DFT results

| formula | space group | case | theory | calculated band-gap energy [eV] |
|---|---|---|---|---|
| trigonal SnGeSi$_2$O$_8$ | P3m1, no. 156 | - | DFT (LDA) | 2.56 |
| trigonal MgCd$_7$S$_6$Se$_2$ | P3m1, no. 156 | - | HSE06@PBE | 1.64 |
| jadeite (NaAlSi$_2$O$_6$) | C2/c, no. 15 | (001) biaxial strain, ε = -1.5% | HSE06@PBE | 7.65 |
| GeO | P4/nmm | at 1.5 GPa | GW (G₀W₀@PBE) | 1.15 |